Calculated properties

[harmonic transition-state theory on rev-vdW-DF2] reaction Rh(EtCp)(chd)* → Rh(cyclo[C(CHCH3)CHCHCHCH])(chd)* + H* on Rh(211) precovered with 7.3 CO per nm², 1.78 nm² cell, chd: 1,3-cyclohexadiene (remark: this method missed its lab check on clean surfaces' barriers; may be too fast, as any rise to the separated fragments isn't counted): decadic logarithm of the forward rate coefficient in s⁻¹ at 200 °C = 6.3, decadic logarithm of the forward rate coefficient in s⁻¹ at 300 °C = 7.4, decadic logarithm of the forward rate coefficient in s⁻¹ at 400 °C = 8.1, common logarithm of the reaction probability per surface collision from the gas phase at 300 °C, layer blocking not included = 0.0
[harmonic transition-state theory on optB88-vdW//rev-vdW-DF2] the reaction IrF6* → IrF5* + F* on Ir(211) precovered with 3.7 Si per nm², 1.09 nm² cell (remark: the same calculation in rev-vdW-DF2 missed its lab check on clean surfaces' barriers; it may split as it lands; may be too fast, as any rise to the separated fragments isn't counted; further bonds break past the saddle): decadic logarithm of the forward rate coefficient in s⁻¹ at 200 °C = 12.6, decadic logarithm of the forward rate coefficient in s⁻¹ at 300 °C = 12.6, decadic logarithm of the forward rate coefficient in s⁻¹ at 400 °C = 12.6
[harmonic transition-state theory on optB88-vdW//rev-vdW-DF2] elementary step SiI3* → SiI2* + I* on CoSi(100) (Co/Si termination, O precoverage 7.7 nm⁻²), A = 1.17 nm² (remark: the same calculation in rev-vdW-DF2 missed its lab check on clean surfaces' barriers; the surface itself rearranges; the layer rearranges into a lower form than its reference; the layer has a lower arrangement that the search missed; the saddle has no imaginary mode on a rigid slab; counts from the reactant's rearranged layer): decadic logarithm of the forward rate coefficient in s⁻¹ at 200 °C = 7.8, decadic logarithm of the forward rate coefficient in s⁻¹ at 300 °C = 8.6, decadic logarithm of the forward rate coefficient in s⁻¹ at 400 °C = 9.2
[harmonic transition-state theory on optB88-vdW//rev-vdW-DF2] reaction AlH3(N(CH3)3)* → AlH2(N(CH3)3)* + H* on Al/Ni-terminated NiAl(110) precovered with 0.6 iPr-amd per nm², 1.64 nm² cell, iPr-amd: N,N'-diisopropylacetamidinate (remark: the same calculation in rev-vdW-DF2 missed its lab check on clean surfaces' barriers; may be too fast, as any rise to the separated fragments isn't counted): decadic logarithm of the forward rate coefficient in s⁻¹ at 200 °C = 12.4, decadic logarithm of the forward rate coefficient in s⁻¹ at 300 °C = 12.5, decadic logarithm of the forward rate coefficient in s⁻¹ at 400 °C = 12.6, common logarithm of the reaction probability per surface collision from the gas phase at 300 °C, layer blocking not included = 0.0
[harmonic transition-state theory on RPBE//rev-vdW-DF2] surface reaction MoCl(a) → Mo(a) + Cl(a) over Si-terminated Mo3Si(110) precovered by Si at 5.9 per nm², A = 1.35 nm² (remark: the surface itself rearranges): decadic logarithm of the forward rate coefficient in s⁻¹ at 200 °C = 6.7, decadic logarithm of the forward rate coefficient in s⁻¹ at 300 °C = 7.8, decadic logarithm of the forward rate coefficient in s⁻¹ at 400 °C = 8.6
[harmonic transition-state theory on RPBE//rev-vdW-DF2] the reaction RuCp2* → Ru(Cp)* + (Cp)* on Ru(0001) precovered with 7.5 CO per nm², 1.59 nm² cell (remark: DFT didn't follow the whole path; may be too fast, as any rise to the separated fragments isn't counted; the reactant is unbound in this method, so this means little): decadic logarithm of the forward rate coefficient in s⁻¹ at 200 °C = 0.0, decadic logarithm of the forward rate coefficient in s⁻¹ at 300 °C = 2.2, decadic logarithm of the forward rate coefficient in s⁻¹ at 400 °C = 3.8
[harmonic transition-state theory on r²SCAN+rVV10//rev-vdW-DF2] Si2H6* → 2 SiH3* on Cl-precovered, Si-terminated TaSi2(10-12) (9.2 Cl nm⁻²), A = 1.53 nm² (remark: the same calculation in rev-vdW-DF2 missed its lab check on clean surfaces' barriers; the surface itself rearranges; the layer rearranges into a lower form than its reference; it may split as it lands; the layer has a lower arrangement that the search missed; counts from the reactant's rearranged layer; the top may be too high, as its layer is in a higher form than the reactant's; may include a further rebuilding of the surface; the layer is metastable; only an estimate, as no saddle converged): decadic logarithm of the forward rate coefficient in s⁻¹ at 200 °C = -21.6, decadic logarithm of the forward rate coefficient in s⁻¹ at 300 °C = -16.3, decadic logarithm of the forward rate coefficient in s⁻¹ at 400 °C = -12.5
[harmonic transition-state theory on RPBE//rev-vdW-DF2] HfH(NH2)Cl2(ads) → HfHCl2(ads) + NH2(ads) on mixed-terminated (Hf/N) HfN(100): decadic logarithm of the forward rate coefficient in s⁻¹ at 200 °C = -3.9, decadic logarithm of the forward rate coefficient in s⁻¹ at 300 °C = -1.0, decadic logarithm of the forward rate coefficient in s⁻¹ at 400 °C = 1.1, log10(k_rev/s⁻¹) at 300 °C, per site at unit coverages = 9.3
[harmonic transition-state theory on rev-vdW-DF2] the reaction NH3* → NH2* + H* on Mo(321) precovered with 6.3 I per nm², 1.11 nm² cell (remark: this method missed its lab check on clean surfaces' barriers; the barrier may be too high, as the path starts above the reactants' lowest state; the layer rearranges into a higher form than its reference, and a lower one may exist): decadic logarithm of the forward rate coefficient in s⁻¹ at 200 °C = 2.7, decadic logarithm of the forward rate coefficient in s⁻¹ at 300 °C = 4.3, decadic logarithm of the forward rate coefficient in s⁻¹ at 400 °C = 5.4, log10(k_rev/s⁻¹) at 300 °C, per site at unit coverages = -1.7
[harmonic transition-state theory on optB88-vdW//rev-vdW-DF2] decomposition of adsorbed CCCC to adsorbed CCC and adsorbed atomic carbon on Al/Ru-terminated RuAl(110) (remark: the same calculation in rev-vdW-DF2 missed its lab check on barriers): decadic logarithm of the forward rate coefficient in s⁻¹ at 200 °C = -0.1, decadic logarithm of the forward rate coefficient in s⁻¹ at 300 °C = 2.2, decadic logarithm of the forward rate coefficient in s⁻¹ at 400 °C = 3.9, log10(k_rev/s⁻¹) at 300 °C, per site at unit coverages = 0.9
[harmonic transition-state theory on r²SCAN+rVV10//rev-vdW-DF2] the reaction Ni(acac)2* → Ni(acac)* + acac* on Ni/Si-terminated NiSi(111) precovered with 2.6 H per nm², 1.54 nm² cell, acac: acetylacetonate (remark: the same calculation in rev-vdW-DF2 missed its lab check on clean surfaces' barriers; the layer rearranges into a higher form than its reference, and a lower one may exist; the path may rise further; only an estimate, as no saddle converged; may be too fast, as any rise to the separated fragments isn't counted; DFT didn't follow the whole path): decadic logarithm of the forward rate coefficient in s⁻¹ at 200 °C = 8.8, decadic logarithm of the forward rate coefficient in s⁻¹ at 300 °C = 9.3, decadic logarithm of the forward rate coefficient in s⁻¹ at 400 °C = 9.6, common logarithm of the reaction probability per surface collision from the gas phase at 300 °C, layer blocking not included = 0.0
[harmonic transition-state theory on r²SCAN+rVV10//rev-vdW-DF2] reaction N2* → 2 N* on Al-terminated D023-ZrAl3(110) (remark: the same calculation in rev-vdW-DF2 missed its lab check on barriers): decadic logarithm of the forward rate coefficient in s⁻¹ at 200 °C = 10.3, decadic logarithm of the forward rate coefficient in s⁻¹ at 300 °C = 10.8, decadic logarithm of the forward rate coefficient in s⁻¹ at 400 °C = 11.2, log10(k_rev/s⁻¹) at 300 °C, per site at unit coverages = -10.7, log10 of the probability of reaction per surface impingement from the gas at 300 °C = -0.7